crystal	space group	system	theory	remark	result
(1 1 0)-oriented Hf1 Rb4 Te4 surface	I-42m	slab thickness = 15.7 Å	r2SCAN+SOC	doubtful: it includes the strain energy of another functional's geometry	surface formation energy 0.21 J/m2
F4 In2 Pb1	-	two-dimensional (2D) nanosheet	vdW-DF2	-	ionization energy 5.66 eV
(0 0 1)-oriented Al1 Sn4 surface	Ccce	slab thickness = 9.9 Å	EV93	-	vacuum work function 3.72 eV
(0 0 1)-oriented scheelite-type RbO4I surface	-	slab thickness = 6.5 Å	PBEsol	-	computed direct band gap 2.550 eV
CrPt5	-	(010) film, about 12 Å thick, with Ni for the outermost Pt	LDA	-	vacuum work function 4.55 eV
Ti4AlN3	P63/mmc	-	SevenNet-0 (machine-learned potential)	-	formation energy from the elements -1.51 eV per atom
Zr6AuBi2	P31m	Nb substituting for Zr (11-fold site), 1 in 18	PET-OMat-S (machine-learned potential)	-	substitution energy E_sub 1.11 eV
Al1 Ca2 Sc2 Zn7	P21	middle dopant pair	HSE06	doubtful: it includes the strain energy of another functional's geometry	E_int of the pair (< 0 for attraction) -0.027 eV